Simulation summary

compound; symmetry; method; result
SnIr4La2Sb3; P-4m2, No. 115; DFT-r2SCAN; "Drude plasma frequency 3.53 eV; square root of the mean-square Fermi velocity 4.09 ×10⁵ m/s; figure of merit ρ0λ 17.7 ×10⁻¹⁶ Ω m²; plasma frequency along the direction where it is lowest 2.85 eV; highest plasma frequency ωp in any direction 3.82 eV; electrical resistivity times electron mean free path (ρ·λ) for transport along the best axis 15.4 ×10⁻¹⁶ Ω m²"
Sr2Zn2AsP2; C2/m; r²SCAN shifted to the HSE06 gap; "index of refraction for b-polarized light (589 nm) 3.43; refractive index at 589 nm for light polarized at 5° to a 3.42; refractive index at 589 nm approximately along c* 3.83"
Zn3Mg9La; C2/m, No. 12; DFT-r2SCAN; elastic stiffness C46 -0.9 GPa
PtCu2Y2Sr2BaO10; Cm, No. 8; DFT-r2SCAN; average electron effective mass 12.00 m_0
VAu3Al; P-1; DFT-r2SCAN; N(EF) 0.38 per eV per atom
LiMgSO4F; P-1, No. 2; DFT-r2SCAN; "average Li Bader charge 0.92 e; average Mg Bader charge 1.79 e; average S Bader charge 4.12 e; average O Bader charge -1.48 e; average F Bader charge -0.90 e"
NpPaZn2O8; C2/m, No. 12; r²SCAN shifted to the HSE06 gap; "index of refraction for b-polarized light (589 nm) 2.18; refractive index at 589 nm for light polarized along a 2.31; n(589 nm, E ⊥ ab) 2.50"
SnAl2Ti5; I4/mmm, No. 139; DFT-r2SCAN; "average atomic basin volume of titanium from Bader analysis 13.8 Å^3; average atomic basin volume of aluminum from Bader analysis 19.7 Å^3; average atomic basin volume of tin from Bader analysis 27.7 Å^3"
Cu2SrLi2As2; R-3m, No. 166; DFT-r2SCAN; "average atomic basin volume of lithium from Bader analysis 3.5 Å^3; average atomic basin volume of strontium from Bader analysis 19.0 Å^3; average atomic basin volume of copper from Bader analysis 18.4 Å^3; average atomic basin volume of arsenic from Bader analysis 30.8 Å^3"
C6H11O5N; P1, No. 1; r²SCAN+rVV10; "elastic stiffness C24 -3.6 GPa; elastic stiffness C25 -0.2 GPa; elastic stiffness C26 -2.7 GPa; elastic stiffness C34 1.6 GPa; elastic stiffness C35 2.5 GPa; elastic stiffness C36 3.1 GPa"
Ga5Ni2Hf; I4/mmm, No. 139; DFT-r2SCAN; N(EF) 0.30 per eV per atom
Li4P2O7; P21/c; DFT-r2SCAN; "elastic stiffness C44 31.7 GPa; elastic stiffness C55 47.5 GPa; elastic stiffness C66 23.2 GPa; elastic stiffness C15 3.0 GPa; elastic stiffness C25 -0.4 GPa; elastic stiffness C35 4.4 GPa"
C13H11NSSe; P-1, No. 2; r²SCAN + SOC; r²SCAN bandgap including SOC 2.30 eV
Y4La2Sb3N2; I4/mmm, No. 139; r²SCAN+rVV10; ρλ product along the least favorable axis 296 ×10⁻¹⁶ Ω m²
Ga2Zn2La; I4/mmm, No. 139; DFT-r2SCAN; "spectral position of the reflectivity minimum 480 nm; minimum reflectance of the dip 53 %"
PdW4V5; P4/mmm, No. 123; DFT-r2SCAN; "magnetization 0.13 T; electron spin polarisation at εF 32 %"